Calculated properties

At the r²SCAN+U level, orthorhombic Nb<sub>2</sub>CuO<sub>6</sub> shows a net magnetization of 0.00 Bohr magnetons per atom. At the r²SCAN+rVV10 level, monoclinic Ga<sub>3</sub>S<sub>4</sub> (space group C2/m, No. 12) shows a ΔE<sub>f</sub> of -0.79 eV atom⁻¹. At the r²SCAN+rVV10 level, monoclinic FeBi<sub>2</sub>Te<sub>5</sub> (space group C2/m, No. 12) shows a maximum atomic magnetic moment μ<sub>max</sub> of 3.26 Bohr magnetons, a magnetization of 0.00 T and an energetic preference for ferromagnetism over the lowest-lying alternative ordering of -148 meV per magnetic atom. According to DFT (PBEsol), trigonal Be<sub>2</sub>Ni (space group P-3m1, No. 164) has a ΔE<sub>f</sub> of -0.33 eV atom⁻¹. At the diffusion Monte Carlo on cohesion (with LDA's fixed nodes) level, rhombohedral LiAlC<sub>2</sub>O<sub>6</sub> (space group R-3, No. 148) shows a DMC cohesive energy of 5.80 eV atom⁻¹. According to r²SCAN+rVV10, orthorhombic TaMgSbO<sub>6</sub> (space group Pbcn, No. 60) has a calculated minimum direct band gap of 3.11 eV. According to LDA+U, by the generalised Bloch theorem, NaFeMoO5 (space group P3m1) has a spin-spiral modulation wavelength with generalized Bloch boundary conditions of 10 angstrom. According to a learned potential, on a structure that the potential relaxed and DFT didn't, tetragonal CoLa<sub>2</sub>N<sub>2</sub> (space group I4/mmm, No. 139) has a V<sub>MLIP</sub> (MLIP-relaxed geometry, not DFT-relaxed) of 17.08 A^3/atom, a MLIP formation energy (MLIP-relaxed structure, no DFT relaxation) of -1.096 eV atom⁻¹ and a MLIP energy above competing phases (MLIP-relaxed structure, no DFT relaxation) of 66 meV per atom.